Simulation summary

[PBEsol] tetragonal SnGeSe4(101) surface (P-42c), 5.0 Å thick layer: CBM depth below vacuum = 4.39 eV
[HSEsol+SOC] LaZnPO (P4/nmm): calculated VBM–CBM gap = 1.37 eV; vs measured: band gap 1.5 eV (approximate)
[TASK] Ti3Pt2Ga (P4/mmm), neutral Pt vacancy, 24-atom cell: density of states N(E) averaged over approximately EF ± 0.4 eV = 0.874 states/eV per atom
[PBEsol] hexagonal Mn3Ge: net spin moment = 1.10 μ_B/atom; vs measured: Mn3Ge (D0_22, I4/mmm): saturation moment per atom 0.23 μB (298 K, composition Mn3.4Ge)
[HSE06] monoclinic Sr3In4Ga2(010) surface (C2/m), 4.9 Å thick layer: density of states N(E) averaged over approximately EF ± 0.2 eV = 0.512 states/eV per atom
[r2SCAN] tetragonal Sc3Ru2Ir(110) surface (P4/mmm), 4.5 Å thick layer: surface energy γ = 1.96 J/m^2
[r2SCAN] trigonal Zr6FeBi2 (P31m) (remark: doubtful: a reported test of magnetic order or of stability may not show what is said of it): lattice constant a = 7.921 Å, lattice parameter c = 3.656 Å
[LDA] tetragonal HfNi2Si2 (P4/nmm): calculated VBM–CBM gap = 0.00 eV
[PBEsol] trigonal KNaGe2As2 (P3m1): bulk modulus B0 = 36 GPa
[PET-MAD-S 1.6 (machine-learned potential)] monoclinic YZrSe3 (P21/m): bulk modulus B0 = 66 GPa
[r2SCAN] rhombohedral V6Fe7(10-11) surface (R-3m), 3.9 Å thick layer (remark: doubtful): work function = 4.14 eV
[WC] rhombohedral Sc4AgIn2Ga(10-10) surface (R-3m), 7.0 Å thick layer: density of states N(E) averaged over approximately EF ± 0.2 eV = 0.915 states/eV per atom
[PBEsol] tetragonal LaAuIn5 (P4/mmm), cadmium substitutional on indium (Cd_In) (12-fold site), 1/20 substitution: density of states N(E) averaged over approximately EF ± 0.4 eV = 0.430 states/eV per atom
[r2SCAN+D3(BJ)] rhombohedral GaSF (R3m), two-dimensional structure, N = 4 layers (remark: doubtful): work function = 2.85 eV
[GW (G0W0 from PBEsol)] orthorhombic SrCaTi2O6 (Pmc21), sulfur substitutional on oxygen (S_O) (site 4 of 4), 1/24 substitution: calculated largest spacing between adjacent energy levels near the Fermi level = 4.217 eV, calculated occupied-unoccupied gap = 4.217 eV
[PET-OMat-S (machine-learned potential)] monoclinic Pt2AuAg8 (C2/m) (remark: without LO-TO splitting): highest phonon wavenumber at q = 0 (without LO–TO splitting) = 156 cm⁻¹
[HSE06] Co2TeO3Cl2, Se substituting for O (site 2 of 2) in a sheet, 1 in 12 (remark: doubtful): E_vac − E_VBM = 7.81 eV
[MS1] monoclinic Mg2ZnHgSe4 (Cm) (remark: doubtful: the cell isn't fully relaxed): average electron effective mass = 0.15 mₑ
[r2SCAN+D3(BJ)] monoclinic Ga7AlN5P3 (Pm), neutral vacancy on the gallium sublattice (V_Ga) (site 1 of 7), cell size N_atoms = 32 (remark: doubtful: the moment doesn't fit the electron count, so bands are partly filled on this k-mesh): total spin magnetic moment of the cell = 0.880 μ_B, maximum site-projected spin moment = 0.389 μ_B
[r2SCAN+SOC] δ-tungsten mononitride (P-6m2), cadmium substitutional on tungsten (Cd_W), 1/18 substitution: density of states N(E) averaged over approximately EF ± 0.4 eV = 0.382 states/eV per atom
[HSE06] chalcopyrite copper aluminum sulfide, germanium substitutional on aluminum (Ge_Al), 1/8 substitution (remark: doubtful: it includes the strain energy of another functional's geometry): substitutional energy = 3.50 eV
[r2SCAN+D3(BJ)] tetragonal PH4Br (phosphonium bromide) (P4/nmm), two-dimensional structure, thickness 1 layer: calculated VBM–CBM gap = 4.81 eV
[EAM (force field)] tetragonal Pt4Ni5 (I4/mmm): lowest zone-centre optic mode frequency (negative when imaginary) = 88.87 cm⁻¹
[r2SCAN] ThSi2-type yttrium disilicide, silver substitutional on yttrium (Ag_Y), 1/18 substitution: substitutional energy = 4.06 eV